First-principles data

| formula | system | method | remark | reactive adsorption energy from the gas (negative if exothermic) [eV] |
|---|---|---|---|---|
| SF6 adsorbed on Ru(0001)-(2×2)-O with 0.25 ML O in hcp hollows | coverage 0.99 per nm², reacted: split into SF3 (unbound) and 3 × F (on Ru), 3 S-F bonds opened | r²SCAN+rVV10 | not checked against measurements; other products may be lower | -2.05 |
| SiBr4 adsorbed on bare NiSi(010), in the setting Pnma, whose b is the shortest axis | coverage 0.89 per nm², reacted: split into SiBr3 (on Ni and Si) and Br (on Si), 1 Br-Si bond opened | vdW-DF2 | not checked against measurements; the thin slab distorts; the surface is metastable, as it has a lower form; other products may be lower | -1.55 |
| SiH3(NMe2) adsorbed on bare β-Mo2N(001) | coverage 0.69 per nm², reacted: split into SiC2H7N (on Mo) and 2 × H (on Mo), 2 Si-H bonds opened | rev-vdW-DF2 | the same calculation in r2SCAN+rVV10 missed its lab check; the surface is metastable, as it has a lower form; other products may be lower | -3.25 |
| SF6/Ti(0001), clean surface | coverage 0.84 per nm², reacted: split into SF (on Ti) and 5 × F (on Ti), 5 S-F bonds opened | vdW-DF2 | the same calculation in r2SCAN+rVV10 missed its lab check; other products may be lower | -21.54 |
| Hf(NMe2)4 adsorbed on GaN(0001), with OH on three in four of the top Ga atoms and H2O on the rest | coverage 0.95 per nm², reacted: split into HfC6H19N3 (with H from the surface, on O) and C2H7N (with H from the surface, unbound), 1 Hf-N bond opened | rev-vdW-DF2//r²SCAN+rVV10 | not checked against measurements; the slab has an unscreened polarization field; the surface is metastable, as it has a lower form; other products may be lower | -2.88 |
| HNEtMe adsorbed on α-cristobalite SiO2(101) with 4.9 single silanols per nm² | coverage 0.61 per nm², reacted: C3H10N (with H from the surface, unbound) | r²SCAN+rVV10 | this method missed its lab check; other products may be lower | -1.02 |
| AlMe2Cl adsorbed on InP(100)-(2×2), ending in P dimers with one H each | coverage 0.72 per nm², reacted: split into AlCH3Cl (on P) and CH3 (on P), 1 Al-C bond opened | ωB97M-V//r²SCAN+rVV10 | not checked against measurements; counts from the monomer, though the vapour can be largely dimers; other products may be lower | -2.19 |
| SiMeCl3 adsorbed on bare Si(100), with buckled dimers (p(2×2)) | coverage 0.85 per nm², reacted: split into SiCH3Cl2 (on Si) and Cl (on Si), 1 Si-Cl bond opened | ωB97M-V//r²SCAN+rVV10 | the same calculation in r2SCAN+rVV10 missed its lab check; other products may be lower | -2.66 |
| InMe3 adsorbed on amorphous Al2O3 with 7.2 OH per nm² | coverage 0.90 per nm², reacted: split into InC2H6 (on O) and CH3 (on Al), 1 In-C bond opened | rev-vdW-DF2//r²SCAN+rVV10 | not checked against measurements; one small patch, and a learned potential made the glass; the surface is metastable, as it has a lower form; other products may be lower | -1.13 |
| SiHMe3 adsorbed on bare CoSi2(111), ending in a Si-Co-Si trilayer | coverage 0.91 per nm², reacted: split into SiC3H9 (on Co) and H (on Co and Si), 1 Si-H bond opened | rev-vdW-DF2 | not checked against measurements; other products may be lower | -1.33 |
| atomic N adsorbed on diamond(100)-(2×1), with one H on each dimer atom | coverage 0.99 per nm², reacted: NH (with H from the surface, on C) | rev-vdW-DF2//r²SCAN+rVV10 | not checked against measurements; other products may be lower | -3.25 |
| SiH2 on an amorphous HfO2 film surface with [OH] = 6.7 nm⁻² | coverage 0.84 per nm², reacted: SiOH3 (with OH from the surface, on O) | HSE06-D3//r²SCAN+rVV10 | not checked against measurements; one small patch, and a learned potential made the glass; other products may be lower | -1.19 |